DFT results

Mo [#229], (100) cleavage with Sc replacing Mo atoms at the fracture plane, Γ_Sc = 2.52 nm⁻² (1 per 4 primitive 2D cells), cell charge q = 0, cleaved between atomic planes spaced by 1.58 Å by PBEsol on rescaled r²SCAN geometries (remark: the same calculation in r2SCAN missed its lab check; may be of another magnetic state) -> change in relaxed work of separation per Sc atom (bulk-to-surface segregation energy, negative if embrittling) -1.63 eV, relative change in relaxed work of separation with respect to the pure crystal -9.4 %